Simulation summary

| compound | case | theory | remark | most negative segregation energy among the sites, from the most stable site in bulk Ru (negative = attractive) [eV] |
|---|---|---|---|---|
| Sn at the symmetric (11-24)[1-100] tilt GB in Ru (hcp) | solute coverage 1.55 atoms/nm² | RPBE | the same calculation in r2SCAN missed its lab check | -1.08 |